SCAN run on SnBiSbTe4 [I-4m2] finished: calculated band gap = 0.00 eV
DFT (LDA) run on BiSb3Se3Te3, two-dimensional structure finished: calculated band gap = 0.82 eV